Calculated properties

r2SCAN+rVV10 run on amorphous SiO2 with 4.1 OH per 100 Å² of surface, reaction MoOF4 → MoOF3* + F* at a full inhibitor layer of (dimethylamino)trimethylsilane (bound by SiMe3(NMe2) + H* → SiC3H9* + C2H7N; 2.8 per nm²), supercell area of 1.45 nm² (remark: not checked against measurements; a product has no bond to the surface, and might desorb; one patch of a glass that a learned potential made; the slab has a lower form) finished: ΔE_rxn (separated reactants → adsorbed products) = -0.66 eV